rev-vdW-DF2 run on PtNb2Te6 (No. 12), under 2 GPa finished: cell volume per atom = 25.5 Å^3/atom